DFT results

r2SCAN+rVV10 gives the reaction Ru(tmm)(CO)3 → C7H5O3Ru* + H* (by C-H scission; Ru(tmm)(CO)3 = tricarbonyl(trimethylenemethane)ruthenium) at a full inhibitor layer of FC6H4NH2 (bound by FC6H4NH2 → C6H5NF* + ½ H2; 2.5 per nm²) on clean (0001) facet of Ru (1.57 nm² cell) a transition-state Bader charge of the reacting Ru atom of 0.11 e, a transition-state Bader charge of the reacting C atom of -0.43 e and a transition-state Bader charge of the reacting H atom of -0.03 e.